Computed values

[rev-vdW-DF2] CNH adsorbed on Cu(111): net Bader charge of the adsorbate = -0.28 e, adsorbate-induced work function change, one adsorbate per 0.9 nm² = -0.55 eV, highest harmonic wavenumber of the adsorbate = 3477 cm^-1
[rev-vdW-DF2] CH2C(O)CHC(CH)O on Ru(10-11): net Bader charge of the adsorbate = -1.44 e, adsorbate-induced work function change, one adsorbate per 0.93 nm² = -0.54 eV, highest harmonic wavenumber of the adsorbate = 3088 cm^-1
[r2SCAN+rVV10] CO adsorption complex on clean Pt(111), coverage 0.94 per nm², intact: net Bader charge of the adsorbate = -0.20 e, ΔΦ = 0.25 eV
[r2SCAN+rVV10] trisilylamine adsorbed on amorphous SiO2 with 4.1 Si-CH3 per nm², coverage 0.69 per nm², intact (remark: one small patch, and a learned potential made the glass): net Bader charge of the adsorbate = 0.02 e, vacuum-level change caused by the adsorbate = 0.10 eV
[r2SCAN+rVV10] BH3 adsorbed on the clean, buckled-dimer Si(100)-p(2×2) surface, coverage 0.85 per nm², intact (remark: partly dissociated, with a bond stretched by over 18%): net Bader charge of the adsorbate = -0.96 e, vacuum-level change caused by the adsorbate = 0.07 eV
[r2SCAN+rVV10] (3-aminopropyl)triethoxysilane adsorbed on amorphous Al2O3 with 7.2 OH per nm², coverage 0.45 per nm², intact (remark: one small patch, and a learned potential made the glass; the surface is metastable, as it has a lower form): net Bader charge of the adsorbate = 0.03 e, vacuum-level change caused by the adsorbate = -0.54 eV
[r2SCAN+rVV10] clean anatase TiO2(101) with adsorbed XeF2, coverage 0.86 per nm², intact (remark: at best metastable, as a reacted form is lower in r2SCAN+rVV10): net Bader charge of the adsorbate = 0.03 e, vacuum-level change caused by the adsorbate = -0.44 eV
[rev-vdW-DF2] PF2 adsorbed on the Al/Rh-terminated RhAl(110) surface: net Bader charge of the adsorbate = -0.14 e, adsorbate-induced work function change, one adsorbate per 1.01 nm² = 0.24 eV, highest harmonic wavenumber of the adsorbate = 779 cm^-1
[rev-vdW-DF2] CH3NH adsorbed on the Hf/N-terminated HfN(100) surface (remark: the program warned about an electronic state): net Bader charge of the adsorbate = -0.67 e, adsorbate-induced work function change, one adsorbate per 1.03 nm² = -0.03 eV, highest harmonic wavenumber of the adsorbate = 3336 cm^-1
[rev-vdW-DF2] SiH3SiH2SiH2 adsorbed on the Si-terminated (112) surface of tetragonal MoSi2 precovered with Si at 16.9 nm⁻², 1.24 nm² cell (remark: the surface itself rearranges; the layer rearranges into a lower form than its reference; the layer has a lower arrangement that the search missed): net Bader charge of the adsorbate = 0.01 e, Δφ on adsorption = -0.20 eV, highest harmonic wavenumber of the adsorbate = 2157 cm^-1
[r2SCAN+rVV10] hydroxylated monoclinic ZrO2(-111) (4.5 bridging OH per nm²) with adsorbed SiH3(NiPr2), coverage 0.75 per nm², intact (remark: a bond of the surface opens): net Bader charge of the adsorbate = 0.27 e, vacuum-level change caused by the adsorbate = 0.06 eV
[rev-vdW-DF2] AlH3(N(CH3)3) adsorbed on Al/Ni-terminated NiAl(110) precovered with 3.7 (Cp) per nm², 1.64 nm² cell: net Bader charge of the adsorbate = 0.07 e, Δφ on adsorption = -0.73 eV, highest harmonic wavenumber of the adsorbate = 3056 cm^-1